Computed values

1. Sc at the (221)[1-10] Σ9 STGB of bcc Mo, substituting for Mo, 1.12 solute atoms per nm²: PBEsol + Landauer transport (remark: the same calculation in r2SCAN missed its lab check on pure metals' clean boundaries; may not be converged) specific resistance added to the clean boundary's -0.020 fΩ m², specific resistance 0.826 fΩ m², mean electron reflection probability 50.6 %, Landauer conductance per area 0.6124 ×10¹⁵ S/m²
2. bare α-quartz SiO2(0001), closed by siloxane bridges, reaction GaMe3 → GaMe2* + Me* (dissociative adsorption), 1.44 nm² cell: transition-state theory on HSE06-D3(BJ)//r2SCAN+rVV10 (remark: r2SCAN+rVV10 missed its lab check on barriers; may be largely strain) log10 of the rate constant of crossing the barrier in s⁻¹ (from the adsorbed state, 300 °C) -16.1, log10 of the rate constant of crossing the barrier in s⁻¹ (from the adsorbed state, 400 °C) -12.1
3. zinc-blende ZnS [F-43m], Al on Zn's site next to interstitial H, charge 0, C3v symmetry, local vibrational mode: the highest of 5, mainly a stretch of Al-H: r²SCAN isotope shift of the harmonic wavenumber (D in place of the defect's H) -472.1 cm-1, harmonic H/D wavenumber ratio (D in place of the defect's H) 1.396
4. cubic ZnSe [F-43m], Fe_Zn at the perfect screw dislocation, Burgers vector 1/2⟨110⟩, line along ⟨110⟩, lowest core structure found, one defect per 16.0 Å of line: HSE06 on r2SCAN geometries (remark: the same calculation in r2SCAN missed its lab check in Si) binding energy to the dislocation (positive if they attract, charge 0) 0.20 eV, binding energy to the dislocation (positive if they attract, charge +1) 0.31 eV
5. the reaction Co(CH3N(CH2)CH2CH2N(CH3)CH3)Cl2* → CoCl2* + CH3N(CH2)CH2CH2N(CH3)CH3* on Co/Si-terminated CoSi2(110): harmonic transition-state theory on optB88-vdW//rev-vdW-DF2 (remark: the same calculation in rev-vdW-DF2 missed its lab check on barriers) log10 of the forward rate constant in s⁻¹ (200 °C) 11.3, log10 of the forward rate constant in s⁻¹ (300 °C) 11.9, log10 of the forward rate constant in s⁻¹ (400 °C) 12.4, log10 of the backward rate constant in s⁻¹ (300 °C, per site at unit coverages) 11.7
6. a-HfO2 with OH coverage of 6.7 nm⁻², O atom (in C4H10O3P; bonded to P, and to Hf of the surface) of reacted BuPO3H2 (split into C4H10O3P (on Hf) and H (on O)), coverage 0.42 per nm²: HSE06 ΔSCF on r2SCAN+rVV10 geometries (remark: its lab check passed, but had no case like this; one small patch, and a learned potential made the glass; other products may be lower) core-level O 1s binding energy (from the vacuum level of the adsorbate-free surface, calibrated to one measured line) 535.74 eV, core-level O 1s binding-energy shift (relative to the substrate's own line) 1.39 eV
7. Hf0.5Zr0.5O2 (Pbcn, SG 60) with tin at 6.25% of cation sites, clamped to the polar phase's (111) plane at +2% biaxial strain, in its own lowest orientation, one quasi-random Hf15Zr15Sn2O64 cell: r²SCAN (remark: not checked against measurements) shortest edge of the pseudocubic cell 5.026 Å, middle edge of the pseudocubic cell 5.206 Å, longest edge of the pseudocubic cell 5.570 Å
8. a single Co adatom on Cu(111) with a quarter monolayer of O: RPBE (remark: the same calculation in r2SCAN+rVV10 missed its lab check on metal adatoms; the adatom is metastable, as it's lower once it enters or rearranges the surface; the added element's arrangement is assumed) adsorption energy from the free atom (negative if bound) -3.745 eV
9. Ga7AlAs8 [F-43m], interstitial Ti, an ordered alloy, in the growth that favours it most, with chemical potentials relative to the elements of -1.32 eV for Ti: r2SCAN with HSE06 band edges (remark: a lower state may be missing; not checked against measurements) formation energy with Fermi level at valence band top (charge +3) 1.61 eV, formation energy with Fermi level at valence band top (charge +2) 1.51 eV, formation energy with Fermi level at valence band top (charge +1) 2.00 eV, formation energy with Fermi level in mid gap 2.74 eV
10. Si(110), with one H on each top Si atom, then modified (added HF: 3.2 per nm²), recoil ejection of SiF3 from the surface, kick along the outward normal to the group SiF3 as a whole, which has 1 Si-Si bond to the surface and whose Si lies 0.97 Å below the highest atom, 1.25 nm² cell at 0 K, one trajectory after a recoil of 5.712 eV: r2SCAN molecular dynamics kinetic energy of the SiF3 along the normal (at 14.8 fs) 5.02 eV, kinetic energy of the SiF3 along the normal (at 31.3 fs) 3.88 eV, kinetic energy of the SiF3 along the normal (at 49.3 fs) 2.83 eV, kinetic energy of the SiF3 along the normal (at 70.3 fs) 1.89 eV, kinetic energy of the SiF3 along the normal (at 97.3 fs) 1.11 eV, kinetic energy of the SiF3 along the normal (at 133.3 fs) 0.76 eV
11. HfZrO4 [P2_1], point defect Re_Zr, an ordered alloy: HSE06 highest stable charge 3 e, lowest stable charge -5 e
12. polar orthorhombic (Pca21) HfO2 with Al on 3.12% of the cation sites and H on 1.56% of the anion sites, stress-free, one quasi-random Hf31AlO63H cell, single domain, axis 1 the long one and 3 along the polarization as counted from fluorite: LDA (remark: not checked against measurements) elastic constant C44 95 GPa, elastic constant C55 98 GPa, elastic constant C66 140 GPa